DFT (r2SCAN) run on C (Fd-3m, #227), in tension along [100], other stresses relaxed finished: energy relative to the unstrained structure at 1% tensile strain = 1.8 meV atom⁻¹, energy relative to the unstrained structure at 2.5% tensile strain = 11.7 meV atom⁻¹, energy relative to the unstrained structure at 5% tensile strain = 46.1 meV atom⁻¹, energy relative to the unstrained structure at 7.5% tensile strain = 102.0 meV atom⁻¹, energy relative to the unstrained structure at 10% tensile strain = 177.9 meV atom⁻¹, energy relative to the unstrained structure at 12.5% tensile strain = 272.4 meV atom⁻¹
scalar-relativistic r²SCAN run on an isolated pair of neutral V and Xe atoms, lowest electronic state found, relative to the separate atoms (remark: not checked against measurements; r2SCAN's free V atom has a configuration that isn't the lowest in CCSD(T)) finished: interaction energy ΔE_int at 2.8 Å = 0.051 eV, interaction energy ΔE_int at 3 Å = -0.019 eV
RPBE on r²SCAN geometries run on iridium in place of an tantalum atom in amorphous Ta50N32O18, mean over sites (remark: not checked against measurements; a learned potential made the glass) finished: energy of substitution with Ir and Ta chemical potentials taken from the bulk elements = 1.40 eV
RPBE//rev-vdW-DF2 run on reaction Ru(acac)3* → Ru(acac)2* + acac* on Al-terminated RuAl(100), acac: acetylacetonate (remark: this method puts whole depositions too far uphill) finished: ΔE of reaction with adsorbates at infinite separation = -3.95 eV